Computed values

Calculations on the clean NiAl(110) surface with PBEsol ΔSCF on r²SCAN+rVV10 geometries (remark: its lab check passed, but had no case like this; its calibration, in a metal, may not carry over) yield a core-level Al 2p3/2 binding energy (interior line, in the bulk, from the Fermi level, calibrated to one measured line) of 72.46 eV.
With ωB97X-D3(BJ), we obtain for gaseous Pd(OH)2 (name: dihydroxopalladium) a Pd-O distance (center to ligand) of 1.889 Å and a O-Pd-O angle of 180 degrees.